First-principles data

[LAK with a full core hole on r2SCAN geometries] indium gallium oxide (amorphous, 1 In per 1 Ga), O atom (of a hydroxyl; neighbours Ga at 1.95 Å (which has 5 O), In at 2.16 Å (5 O); H at 0.975 Å; 0.98 Å from the defect) at interstitial H (charge +1; as a hydroxyl; nearest metals Ga at 2.4 Å, Ga at 2.4 Å, In at 2.8 Å, In at 2.9 Å and Ga at 3.0 Å), broadened by 1 eV, energy scale aligned to the experimental peak of ZnO (remark: such values missed their lab check; a learned potential made the glass; includes a lasting rearrangement of the glass): oxygen K-edge photoabsorption onset (defined by σ reaching 0.25 Mb) = 533.44 eV, normalized first moment of the O K-edge XAS spectrum over 528–548 eV = 539.64 eV, oxygen K-edge absorption peak energy (1st of 2 peaks) = 535.1 eV, absorption peak position E_peak at the O K edge (peak 2 of 2) = 540.3 eV
[r2SCAN with half a core hole] amorphous oxide with a metal composition of In:Ga:Zn = 1:2:1, O atom (of a hydroxyl; neighbours In at 2.17 Å (which has 5 O), In at 2.26 Å (6 O), Zn at 2.26 Å (5 O); H at 0.971 Å; 0.97 Å from the defect) at interstitial H (charge +1; as a hydroxyl; nearest metals In at 2.6 Å, Zn at 2.7 Å, In at 2.8 Å, Zn at 2.9 Å and In at 3.0 Å), broadened by 1 eV, energy scale aligned to the experimental peak of ZnO (remark: such values missed their lab check; a learned potential made the glass): oxygen K-edge photoabsorption onset (defined by σ reaching 0.25 Mb) = 533.48 eV, normalized first moment of the O K-edge XAS spectrum over 528–548 eV = 539.67 eV, energy of the sole O K-edge XANES peak = 537.9 eV
[r2SCAN with a full core hole] amorphous In-Ga-Zn oxide (In:Ga:Zn = 3:1:1), O atom (neighbours Ga at 1.82 Å (which has 4 O), In at 2.09 Å (6 O), In at 2.09 Å (5 O)), defect-free, quenched sample 7, 1 eV broadening, energy scale calibrated to ZnO's measured peak (remark: such values missed their lab check; a learned potential made the glass): oxygen K-edge photoabsorption onset (defined by σ reaching 0.25 Mb) = 532.06 eV, normalized first moment of the O K-edge XAS spectrum over 528–548 eV = 538.53 eV, oxygen K-edge absorption peak energy (1st of 2 peaks) = 533.8 eV, absorption peak position E_peak at the O K edge (peak 2 of 2) = 538.6 eV
[r2SCAN with half a core hole] amorphous Ga-Zn oxide (Ga:Zn = 5:1), O atom (of a hydroxyl; neighbours Ga at 2.03 Å (which has 4 O), Ga at 2.10 Å (5 O), Zn at 2.36 Å (5 O); H at 0.981 Å; 0.98 Å from the defect) at interstitial H (charge +1; as a hydroxyl; nearest metals Ga at 2.4 Å, Ga at 2.4 Å, Ga at 2.5 Å, Ga at 2.9 Å and Zn at 3.1 Å), 1 eV broadening, energy scale calibrated to ZnO's measured peak (remark: such values missed their lab check; a learned potential made the glass): oxygen K-edge photoabsorption onset (defined by σ reaching 0.25 Mb) = 533.69 eV, normalized first moment of the O K-edge XAS spectrum over 528–548 eV = 540.00 eV, oxygen K-edge absorption peak energy (1st of 2 peaks) = 536.1 eV, absorption peak position E_peak at the O K edge (peak 2 of 2) = 539.8 eV